| formula | case | method | remark | energy of the heaped or upright form less the flat-lying form [eV] |
|---|---|---|---|---|
| Sb6 cluster adsorbed on the clean (-111) surface of monoclinic HfO2 | unreacted adsorbed state | HSE06+D3(BJ)//r²SCAN+rVV10 | the same calculation in r2SCAN+rVV10 missed its lab check; a larger cell may hold a lower, longer shape; the flat form isn't level | -0.86 |
| Ir_2/ML-WS2 (ML = monolayer) | unreacted adsorbed state | HSE06+D3(BJ)//r²SCAN+rVV10 | the same calculation in r2SCAN+rVV10 missed its lab check; rests on an intact structure that is metastable against reacting with the surface; the flat form isn't level | 0.09 |